First-principles data

[HLE16] Hg₂Cd₅Te₇ (space group R3m), +3% (0001) biaxial strain, out-of-plane dimension fixed: calculated smallest direct gap = 0.568 eV
[PET-OMAD-S+D3(BJ) (machine-learned potential)] C4H10Se (space group P21), at 4 GPa (remark: without LO-TO splitting): highest zone-center phonon = 3083 cm⁻¹